Simulation summary

At the r2SCAN level, a neutral O vacancy in Ba2LaTaO6 in R-3 (30-atom cell, from the pure elements) shows a defect formation enthalpy ΔH_f of 6.77 eV.

According to LDA, neutral Ru_Co in trigonal RuIrCo in P3m1, trigonal (27 atoms per supercell, pure elements as reference) has a defect formation enthalpy ΔH_f of -0.13 eV.

According to PBE, neutral Cl_i in orthorhombic Li2AgCl3 in Immm, orthorhombic (30 atoms per supercell, pure elements as reference) (remark: doubtful: it includes the strain energy of another functional's geometry) has a defect formation enthalpy ΔH_f of 1.60 eV.

At the PBE level, neutral V_Sn in rhombohedral Cd2SnGeO6 in R3, rhombohedral (40 atoms per supercell, pure elements as reference) shows a defect formation enthalpy ΔH_f of 8.79 eV.

At the PBE level, neutral V_P in tetragonal CaAg2P2 in I4/mmm, tetragonal (25 atoms per supercell, pure elements as reference) shows a defect formation enthalpy ΔH_f of 0.10 eV.

According to PBEsol, a neutral N interstitial in Au2P3 in C2/m (30-atom cell, Au-rich) has a defect formation enthalpy ΔH_f of 1.47 eV.

According to PET-OMat-S (machine-learned potential), a neutral Se-on-Te antisite in Cd2SeTe in R3m (28-atom cell, from the pure elements) has a defect formation enthalpy ΔH_f of -0.36 eV.

According to PET-OMat-S+D3(BJ) (machine-learned potential), a neutral Se vacancy (site 2 of 3) in WMoSSe3 in P3m1 (24-atom cell, from the pure elements) has a defect formation enthalpy ΔH_f of 3.31 eV.